First-principles data

compound; space group; system; measured; functional; remark; result
Zr3CoZn2; P4/mmm, tetragonal; -; -; HSEsol; "not the ground state; doubtful"; lowest ω_opt(Γ) (< 0 if imaginary) 59.22 cm⁻¹
Fe6SiGe2; P-62m, hexagonal; -; -; MACE-MPA-0 (machine-learned potential); -; lowest ω_opt(Γ) (< 0 if imaginary) 70.91 cm⁻¹
ordered CdS0.25Se0.5Te0.25; I-42m, tetragonal; -; -; PET-MAD-S 1.6+D3(BJ) (machine-learned potential); -; "lowest ω_opt(Γ) (< 0 if imaginary) 37.17 cm⁻¹; directionally averaged lattice thermal conductivity κL at room temperature 4.469 W/(m·K); κL (⊥ c, 300 K) 4.449 W/(m·K); c-axis lattice thermal conductivity at room temperature 4.509 W/(m·K); average κL at room temperature (isotopically pure) 4.525 W/(m·K)"
ordered Cd0.2Hg0.6Zn0.2Se; Imm2, orthorhombic; P = 2 GPa; -; SOGGA11; -; lowest ω_opt(Γ) (< 0 if imaginary) 25.41 cm⁻¹
CoIr3Sb4Te4; R3, rhombohedral; -1.2% biaxial strain parallel to (0001); -; r²SCAN; -; lowest ω_opt(Γ) (< 0 if imaginary) 93.44 cm⁻¹
Sc2AuZn; P4/mmm, tetragonal; -; -; MACE-MPA-0 (machine-learned potential); -; lowest ω_opt(Γ) (< 0 if imaginary) 16.61 cm⁻¹
Sn2TeSe4S2; C2; -; -; r2SCAN+rVV10; -; lowest ω_opt(Γ) (< 0 if imaginary) 59.71 cm⁻¹
33R-SiC; R3m; +3% biaxial strain in the (0001) plane, other dimensions held; "unstrained SiC (phase not stated): electronic permittivity = 6.7 (approximate), refractive index = 2.654; unstrained SiC (α (4H or 6H)): size of the birefringence = 0.043 (single crystal, at 589 nm)"; GGA-PBEsol; -; "lowest ω_opt(Γ) (< 0 if imaginary) 81.70 cm⁻¹; orientationally averaged electronic relative permittivity εr,∞ 7.362; n_avg (long-wavelength limit, mean over directions) 2.713; linear birefringence (e-ray index minus o-ray index) 0.002"
Ca2Pt3Au; R-3m, rhombohedral; -; -; PET-OMat-S (machine-learned potential); -; lowest ω_opt(Γ) (< 0 if imaginary) 54.90 cm⁻¹
BiTlF6; R-3, rhombohedral; +1.2% biaxial strain parallel to (10-10); -; GGA-PBEsol; -; "lowest ω_opt(Γ) (< 0 if imaginary) 59.94 cm⁻¹; orientationally averaged electronic relative permittivity εr,∞ 3.110; n_avg (long-wavelength limit, mean over directions) 1.764"
Rb2PdOSe; Imm2, orthorhombic; [010]–[001] shear strain: +5.4%; -; PET-OMat-S (machine-learned potential); -; lowest ω_opt(Γ) (< 0 if imaginary) 45.02 cm⁻¹
Cu2AgAu; P2/m, monoclinic; -; -; GGA-PBEsol; -; lowest ω_opt(Γ) (< 0 if imaginary) 35.75 cm⁻¹